{"formula": "AgLi5Te3", "sg": "P-62m", "xc": "DFT-PBEsol", "ΔE_f [eV/atom]": -0.65}
{"formula": "Al2GaBN4", "sg": "Pmm2", "xc": "DFT-r2SCAN", "ΔE_f [eV/atom]": -1.03}
{"formula": "Li2AuAsO4", "sg": "P-42m", "xc": "DFT-PBEsol", "ΔE_f [eV/atom]": -1.31}
{"formula": "HfTaC2", "sg": "P-4m2", "xc": "PET-OMat-S (machine-learned potential)", "ΔE_f [eV/atom]": -0.27}
{"formula": "Ga3Y", "sg": "Pm-3m", "xc": "DFT-PBEsol", "ΔE_f [eV/atom]": -0.60}
{"formula": "InAlCdTe4", "sg": "I-4", "xc": "DFT-r2SCAN", "ΔE_f [eV/atom]": -0.55}
{"formula": "Hf2PbSrO6", "sg": "P4/mmm", "xc": "LAK", "remark": "doubtful: it includes the strain energy of another functional's geometry", "ΔE_f [eV/atom]": -3.33}
{"formula": "ZrPdSi2", "sg": "Pmn21", "xc": "PET-OMat-S (machine-learned potential)", "ΔE_f [eV/atom]": -0.63}
{"formula": "WMoIrCu", "sg": "Pmm2", "xc": "LAK", "remark": "doubtful: it includes the strain energy of another functional's geometry", "ΔE_f [eV/atom]": 0.00}
{"formula": "SnZnSc2O6", "sg": "P-6m2", "xc": "RPBE", "remark": "doubtful: it includes the strain energy of another functional's geometry", "ΔE_f [eV/atom]": -2.20}
{"formula": "Pb4P", "sg": "I4/mmm", "xc": "DFT-PBE", "ΔE_f [eV/atom]": 0.10}
{"formula": "CdGa2SiO6", "sg": "P-6m2", "xc": "RPBE", "remark": "doubtful: it includes the strain energy of another functional's geometry", "ΔE_f [eV/atom]": -1.30}
{"formula": "In3O4Cl", "sg": "P4/mmm", "xc": "DFT-PBE", "ΔE_f [eV/atom]": -1.19}
{"formula": "ZnGa2S4", "sg": "P-42m", "xc": "r2SCAN+D3(BJ)", "remark": "doubtful: it includes the strain energy of another functional's geometry", "ΔE_f [eV/atom]": -0.95}
{"formula": "Mo3NbO8", "sg": "P2/m", "xc": "DFT-r2SCAN", "ΔE_f [eV/atom]": -2.22}
{"formula": "VNbTa2O10", "sg": "Pm", "xc": "DFT (LDA)", "ΔE_f [eV/atom]": -2.97}